Computed values

Formula, Symmetry, Method, Result
Sr5Zn2Sn5, C2/m, DFT-r2SCAN, ⟨q_Bader⟩(Sr) 1.37 e; ⟨q_Bader⟩(Zn) -0.34 e; ⟨q_Bader⟩(Sn) -1.23 e
CaRh2B2N, I4/mmm, DFT-r2SCAN, ⟨q_Bader⟩(Ca) 1.48 e; ⟨q_Bader⟩(Rh) -0.48 e; ⟨q_Bader⟩(B) 0.84 e; ⟨q_Bader⟩(N) -2.21 e
KPu4Cl12, Im-3, r2SCAN+U, ⟨q_Bader⟩(K) 0.90 e; ⟨q_Bader⟩(Pu) 1.98 e; ⟨q_Bader⟩(Cl) -0.74 e
Zn4P6N12Se, I-43m, DFT-r2SCAN, ⟨q_Bader⟩(Zn) 1.16 e; ⟨q_Bader⟩(P) 3.65 e; ⟨q_Bader⟩(N) -2.14 e; ⟨q_Bader⟩(Se) -0.86 e
BaMgPt2Zn, I-4m2, DFT-r2SCAN, ⟨q_Bader⟩(Ba) 1.28 e; ⟨q_Bader⟩(Mg) 1.55 e; ⟨q_Bader⟩(Pt) -1.54 e; ⟨q_Bader⟩(Zn) 0.24 e
Hf3ZrCu2, P4mm, DFT-r2SCAN, ⟨q_Bader⟩(Cu) -1.23 e
Sc2Ni2Rh4P, I4/mmm, DFT-r2SCAN, ⟨q_Bader⟩(Sc) 1.65 e; ⟨q_Bader⟩(Ni) -0.19 e; ⟨q_Bader⟩(Rh) -0.73 e; ⟨q_Bader⟩(P) 0.00 e
Ni2Mn3O8, Pmn21, r2SCAN+U, ⟨q_Bader⟩(Ni) 1.39 e; ⟨q_Bader⟩(Mn) 2.00 e; ⟨q_Bader⟩(O) -1.10 e
SrZn2Sb2, P-3m1, r2SCAN+rVV10, ⟨q_Bader⟩(Sr) 1.41 e; ⟨q_Bader⟩(Zn) 0.37 e; ⟨q_Bader⟩(Sb) -1.08 e
Co25Ni4, I-43m, DFT-r2SCAN, ⟨q_Bader⟩(Co) 0.01 e; ⟨q_Bader⟩(Ni) -0.05 e
Rb2LiNiCl6, P-3m1, r2SCAN+U+rVV10, ⟨q_Bader⟩(Rb) 0.88 e; ⟨q_Bader⟩(Li) 0.90 e; ⟨q_Bader⟩(Ni) 1.16 e; ⟨q_Bader⟩(Cl) -0.64 e
SrCuO2(O2), P-1, DFT-r2SCAN, ⟨q_Bader⟩(Sr) 1.65 e; ⟨q_Bader⟩(Cu) 1.26 e; ⟨q_Bader⟩(O) -0.73 e